| Formula | Space group | System | Functional | Remark | Result |
|---|---|---|---|---|---|
| PdAuAgIn | P4_2/mmc | neutral In monovacancy (V_In), 32-atom supercell, referenced to the pure elements | HSE06 | doubtful: it includes the strain energy of another functional's geometry | defect formation energy 1.51 eV |
| CdSbO2Cl | P2_1/m | (110) facet, t_film = 9.9 Å | SG4 | - | IP 6.19 eV |